Computed values

Calculations on Ca2LaPt2PdGe3 (Amm2) (on the lattice of Ca2LaPt2PdSn3) with DFT (PBEsol) (remark: doubtful: the result may have an error that comes from the set-up or the analysis) yield a mean first-shell distance ⟨R⟩ for the Ge site of 2.997 Å.